Ba2Zn4GaSi3 (P-4m2) / r2SCAN meta-GGA / plasma frequency: 3.68 eV / √⟨v_F²⟩: 6.56 ×10⁵ m/s / product of resistivity and mean free path: 27.4 ×10⁻¹⁶ Ω m² / smallest intraband plasma frequency: 1.51 eV / largest principal plasma frequency: 4.38 eV / ρ_0λ along the best axis: 20.3 ×10⁻¹⁶ Ω m²
Sr2NiPd2 (Immm) / r2SCAN meta-GGA / plasma frequency: 2.96 eV / √⟨v_F²⟩: 4.14 ×10⁵ m/s / product of resistivity and mean free path: 25.6 ×10⁻¹⁶ Ω m² / smallest intraband plasma frequency: 2.37 eV / largest principal plasma frequency: 3.29 eV / ρ_0λ along the best axis: 19.9 ×10⁻¹⁶ Ω m²
CaRuB (P-6m2) / r2SCAN meta-GGA / plasma frequency: 5.74 eV / √⟨v_F²⟩: 8.11 ×10⁵ m/s / product of resistivity and mean free path: 12.9 ×10⁻¹⁶ Ω m² / smallest intraband plasma frequency: 2.76 eV / largest principal plasma frequency: 6.75 eV / ρ_0λ along the best axis: 9.74 ×10⁻¹⁶ Ω m²
BaGeP (Pmma) / r2SCAN+rVV10 / plasma frequency: 3.69 eV / √⟨v_F²⟩: 6.48 ×10⁵ m/s / product of resistivity and mean free path: 24.9 ×10⁻¹⁶ Ω m² / smallest intraband plasma frequency: 2.50 eV / largest principal plasma frequency: 4.62 eV / ρ_0λ along the best axis: 18.9 ×10⁻¹⁶ Ω m²
La2Mg6Sn3 (P-62m) / r2SCAN meta-GGA / plasma frequency: 1.60 eV / √⟨v_F²⟩: 3.83 ×10⁵ m/s / product of resistivity and mean free path: 76.7 ×10⁻¹⁶ Ω m² / smallest intraband plasma frequency: 1.49 eV / largest principal plasma frequency: 1.80 eV / ρ_0λ along the best axis: 64.3 ×10⁻¹⁶ Ω m²
DyIr2B2 (Fddd) / r2SCAN meta-GGA / plasma frequency: 4.23 eV / √⟨v_F²⟩: 5.03 ×10⁵ m/s / product of resistivity and mean free path: 15.1 ×10⁻¹⁶ Ω m² / smallest intraband plasma frequency: 3.50 eV / largest principal plasma frequency: 5.19 eV / ρ_0λ along the best axis: 9.93 ×10⁻¹⁶ Ω m²
YPtGa4 (Cmcm) / r2SCAN meta-GGA / plasma frequency: 4.83 eV / √⟨v_F²⟩: 7.80 ×10⁵ m/s / product of resistivity and mean free path: 17.4 ×10⁻¹⁶ Ω m² / smallest intraband plasma frequency: 3.70 eV / largest principal plasma frequency: 5.34 eV / ρ_0λ along the best axis: 14.8 ×10⁻¹⁶ Ω m²
CoRuAl2 (P4/mmm) / r2SCAN meta-GGA / plasma frequency: 4.55 eV / √⟨v_F²⟩: 5.13 ×10⁵ m/s / product of resistivity and mean free path: 13.3 ×10⁻¹⁶ Ω m² / smallest intraband plasma frequency: 4.32 eV / largest principal plasma frequency: 4.99 eV / ρ_0λ along the best axis: 11.1 ×10⁻¹⁶ Ω m²
RhPtZn (Pm) / r2SCAN meta-GGA / plasma frequency: 5.71 eV / √⟨v_F²⟩: 5.44 ×10⁵ m/s / product of resistivity and mean free path: 8.63 ×10⁻¹⁶ Ω m² / smallest intraband plasma frequency: 4.58 eV / largest principal plasma frequency: 6.62 eV / ρ_0λ along the best axis: 6.50 ×10⁻¹⁶ Ω m²
In2USnTe4 (P2/m) / r2SCAN+rVV10 / plasma frequency: 1.99 eV / √⟨v_F²⟩: 3.35 ×10⁵ m/s / product of resistivity and mean free path: 44.6 ×10⁻¹⁶ Ω m² / smallest intraband plasma frequency: 1.41 eV / largest principal plasma frequency: 2.48 eV / ρ_0λ along the best axis: 33.5 ×10⁻¹⁶ Ω m²
YMgPd4Al2 (R-3m) / r2SCAN meta-GGA / plasma frequency: 5.58 eV / √⟨v_F²⟩: 6.92 ×10⁵ m/s / product of resistivity and mean free path: 11.8 ×10⁻¹⁶ Ω m² / smallest intraband plasma frequency: 4.82 eV / largest principal plasma frequency: 5.93 eV / ρ_0λ along the best axis: 10.7 ×10⁻¹⁶ Ω m²
TiFeNi2 (P4/mmm) / r2SCAN meta-GGA / plasma frequency: 3.74 eV / √⟨v_F²⟩: 3.97 ×10⁵ m/s / product of resistivity and mean free path: 16.9 ×10⁻¹⁶ Ω m² / smallest intraband plasma frequency: 3.66 eV / largest principal plasma frequency: 3.89 eV / ρ_0λ along the best axis: 16.0 ×10⁻¹⁶ Ω m²
SrMgRh2Ge2 (P4mm) / r2SCAN meta-GGA / plasma frequency: 3.63 eV / √⟨v_F²⟩: 5.26 ×10⁵ m/s / product of resistivity and mean free path: 20.9 ×10⁻¹⁶ Ω m² / smallest intraband plasma frequency: 3.39 eV / largest principal plasma frequency: 4.05 eV / ρ_0λ along the best axis: 18.4 ×10⁻¹⁶ Ω m²
HfTiMoAu (P4mm) / r2SCAN meta-GGA / plasma frequency: 4.54 eV / √⟨v_F²⟩: 4.26 ×10⁵ m/s / product of resistivity and mean free path: 10.8 ×10⁻¹⁶ Ω m² / smallest intraband plasma frequency: 4.28 eV / largest principal plasma frequency: 4.66 eV / ρ_0λ along the best axis: 10.4 ×10⁻¹⁶ Ω m²
LaNi2PtB (Imma) / r2SCAN meta-GGA / plasma frequency: 2.05 eV / √⟨v_F²⟩: 2.22 ×10⁵ m/s / product of resistivity and mean free path: 30.5 ×10⁻¹⁶ Ω m² / smallest intraband plasma frequency: 1.86 eV / largest principal plasma frequency: 2.30 eV / ρ_0λ along the best axis: 26.2 ×10⁻¹⁶ Ω m²
Ba2CaBiO6 (Fm-3m) / r2SCAN meta-GGA / plasma frequency: 1.48 eV / √⟨v_F²⟩: 1.39 ×10⁵ m/s / product of resistivity and mean free path: 34.5 ×10⁻¹⁶ Ω m² / charge-current spin polarization P_j: -100 %